HSE06 ΔSCF on r2SCAN+rVV10 geometries run on clean (-111)-oriented monoclinic HfO2 surface, surface Hf atom (bonded to 6 O, and to 2 F of the adsorbate; 0.8 Å below the adsorbate-free surface's top heavy atom) beside the adsorbed product of the step WF5* → WF4* + F* (earlier: WF6 dissociates at its bond to F), coverage 0.76 × 10¹⁴ cm⁻² (remark: its lab check passed, but had no case like this; its calibration, in a metal, may not carry over; the product may have lower forms; less sure for a transition metal in a compound) finished: Hf 4f7/2 core-level binding energy (CLBE, from the surface's pre-adsorption vacuum level, aligned to one measured peak) = 22.05 eV
r2SCAN ΔSCF on r2SCAN+rVV10 geometries run on TiN(100) (clean surface), Hf atom (bonded to 10 C and 2 Cl) of intact adsorbed HfCp2Cl2, coverage 0.86 × 10¹⁴ cm⁻² (remark: its lab check passed, but had no case like this; its calibration, in a metal, may not carry over; a charge-transfer final state, so the main line may lie higher; less sure for a transition metal in a compound) finished: Hf 4f7/2 binding energy (referenced to the Fermi level, calibrated to one measured line) = 15.73 eV